Simulation summary

- BaPtGaSn2 [I4mm]: GGA-PBEsol density of electronic states g(E) within roughly 0.2 eV on either side of the Fermi level 0.343 states/eV per atom, G_VRH 34.89 GPa, E_Hill 89.77 GPa, elastic stiffness coefficient c11 117.8 GPa, elastic stiffness coefficient c12 34.17 GPa, elastic stiffness coefficient c13 53.46 GPa
- NiRu2 [P-3m1]: GGA-PBEsol density of electronic states g(E) within roughly 0.2 eV on either side of the Fermi level 1.391 states/eV per atom, mean Fermi velocity ⟨vF⟩ 3.652 10⁵ m/s, G_VRH 145.7 GPa, E_Hill 374.4 GPa, elastic stiffness coefficient c11 528.4 GPa, elastic stiffness coefficient c12 220.8 GPa
- In2SnBi2 [C2/m], biaxially strained by +1% in the (100) plane, cell otherwise fixed: r²SCAN (remark: doubtful) density of electronic states g(E) within roughly 0.2 eV on either side of the Fermi level 0.407 states/eV per atom
- La2NiGaC [P4/mmm]: r²SCAN density of electronic states g(E) within roughly 0.2 eV on either side of the Fermi level 0.798 states/eV per atom, isotropically averaged Drude plasma energy 3.619 eV, basal-plane Drude plasma energy ħω_p 3.188 eV, c-axis Drude plasma frequency 4.355 eV, directionally averaged resistivity–mean free path product 16.20 10⁻¹⁶ Ω m², ρ0λ within the basal plane 21.39 10⁻¹⁶ Ω m²
- MnNi3S4 [P-43m], biaxially strained by -2.25% in the (110) plane, cell otherwise fixed: r²SCAN density of electronic states g(E) within roughly 0.2 eV on either side of the Fermi level 0.561 states/eV per atom, strain energy 9.591 meV atom⁻¹, ⟨σ∥⟩ (tension positive) -4.264 GPa
- VRuCo2 [P4/mmm]: r²SCAN density of electronic states g(E) within roughly 0.2 eV on either side of the Fermi level 0.912 states/eV per atom, mean Fermi velocity ⟨vF⟩ 3.398 10⁵ m/s, G_VRH 150.1 GPa, E_Hill 382.5 GPa, elastic stiffness coefficient c11 397.3 GPa, elastic stiffness coefficient c12 245.9 GPa
- LaCu2Al3 [P6/mmm]: r²SCAN density of electronic states g(E) within roughly 0.2 eV on either side of the Fermi level 0.277 states/eV per atom, isotropically averaged Drude plasma energy 4.435 eV, basal-plane Drude plasma energy ħω_p 4.558 eV, c-axis Drude plasma frequency 4.178 eV, directionally averaged resistivity–mean free path product 17.61 10⁻¹⁶ Ω m², ρ0λ within the basal plane 16.33 10⁻¹⁶ Ω m²
- NiInSn [Ima2]: r²SCAN (remark: doubtful) density of electronic states g(E) within roughly 0.2 eV on either side of the Fermi level 0.477 states/eV per atom
- La2PtGa [Amm2]: r²SCAN density of electronic states g(E) within roughly 0.2 eV on either side of the Fermi level 0.974 states/eV per atom, mean Fermi velocity ⟨vF⟩ 2.883 10⁵ m/s, G_VRH 13.81 GPa, E_Hill 38.78 GPa, VRH Poisson's ratio 0.404, aggregate compressional wave velocity VP 3.172 km s⁻¹
- YRu2Ge2 [I4/mmm]: LDA density of electronic states g(E) within roughly 0.2 eV on either side of the Fermi level 0.552 states/eV per atom
- CaScS2 [P4/mmm], lattice parameters set to CaYS2 values: LAK density of electronic states g(E) within roughly 0.2 eV on either side of the Fermi level 0.445 states/eV per atom, mean Fermi velocity ⟨vF⟩ 5.121 10⁵ m/s
- In3AlP2N2 [Cmm2]: r²SCAN density of electronic states g(E) within roughly 0.2 eV on either side of the Fermi level 0.069 states/eV per atom
- A15 Cr3Ge, (001) biaxial strain, ε = -2%: LDA density of electronic states g(E) within roughly 0.2 eV on either side of the Fermi level 0.737 states/eV per atom
- Mg4AuCu [I422]: SOGGA11 density of electronic states g(E) within roughly 0.2 eV on either side of the Fermi level 0.363 states/eV per atom
- BaCdIn3 [I4mm]: HSE density of electronic states g(E) within roughly 0.2 eV on either side of the Fermi level 0.292 states/eV per atom
- MgAl2B6 [P6/mmm]: rSCAN density of electronic states g(E) within roughly 0.2 eV on either side of the Fermi level 0.083 states/eV per atom
- MgYPd2 [Fm-3m]: LAK density of electronic states g(E) within roughly 0.2 eV on either side of the Fermi level 0.520 states/eV per atom, mean Fermi velocity ⟨vF⟩ 7.095 10⁵ m/s
- Mo4CuGa [I422], lattice parameters set to Ta4CuGa values: LDA density of electronic states g(E) within roughly 0.2 eV on either side of the Fermi level 0.729 states/eV per atom
- WGe [P2_13], -4.5% strain along [111], no Poisson relaxation: MS-B86bl density of electronic states g(E) within roughly 0.2 eV on either side of the Fermi level 0.578 states/eV per atom
- ZrTe2 [R-3m], +2.4% uniaxial strain along [11-20], other dimensions held: LDA density of electronic states g(E) within roughly 0.2 eV on either side of the Fermi level 0.282 states/eV per atom, mean Fermi velocity ⟨vF⟩ 4.366 10⁵ m/s
- BaSrPtI [P2_1/m]: r2SCAN+SOC density of electronic states g(E) within roughly 0.2 eV on either side of the Fermi level 0.406 states/eV per atom
- SrPdCuGe2 [I-4m2]: LDA density of electronic states g(E) within roughly 0.2 eV on either side of the Fermi level 0.469 states/eV per atom
- WRu2Cu [Fm-3m]: r²SCAN density of electronic states g(E) within roughly 0.2 eV on either side of the Fermi level 1.057 states/eV per atom, mean Fermi velocity ⟨vF⟩ 3.117 10⁵ m/s
- Nb3Si2 [P4/mbm]: GGA-PBEsol density of electronic states g(E) within roughly 0.2 eV on either side of the Fermi level 0.669 states/eV per atom